First-principles data

Crystal; System; Method; Remark; T_min of the ALD window (scan range 50–400 °C) [°C]
thermal Ir ALD on Ir(111) using Ir(EtCp)(CO)2 followed by H2O; doses: 10 Pa for 2 s then 100 Pa for 10 s, with 5 s purges; a mean-field microkinetic model on rev-vdW-DF2 (worse than guessing on published processes); "this model missed its lab check; the precursor already loosens a ligand as it lands; the model has no sink for the precursor's carbon, so any that stays limits growth; rests on which adsorbates are assumed to crowd each other; the precursor may go on decomposing, so the real window may end far lower; the film may be impure; near this end, may be a numerical spike"; 350
thermal ALD of Ru on Ru(0001) from Ru(tmm)(CO)3, then N2H4; doses: 10 Pa for 2 s then 100 Pa for 10 s, with 5 s purges, tmm: trimethylenemethane; a mean-field microkinetic model on rev-vdW-DF2 (worse than guessing on published processes); "this model missed its lab check; the model has no sink for the precursor's carbon, so any that stays limits growth; rests on which adsorbates are assumed to crowd each other; the precursor may go on decomposing, so the real window may end far lower; the film may be impure"; 325
two-step (AB) thermal ALD of Rh on single-crystal Rh(211), A = Rh(CH2CHCH2)(CO)2, B = HCOOH; doses: 10 Pa for 2 s then 100 Pa for 10 s, with 5 s purges; a mean-field microkinetic model on optB88-vdW//rev-vdW-DF2 (worse than guessing on published processes); "this model missed its lab check; every site acts as a step edge in the model; the precursor already loosens a ligand as it lands; the model has no sink for the precursor's carbon, so any that stays limits growth"; 325
thermal ALD of RhSi on Si-terminated MnP-type RhSi(011) (axes b < a < c) from Rh(C2H4)2Cp, then SiHCl3, then H2; doses: 10 Pa for 2 s then 100 Pa for 10 s then 100 Pa for 10 s, with 5 s purges; a mean-field microkinetic model on r2SCAN+rVV10//rev-vdW-DF2 (worse than guessing on published processes); "this model missed its lab check; the model has no sink for the precursor's carbon, so any that stays limits growth; some by-products' volatility is assumed"; 325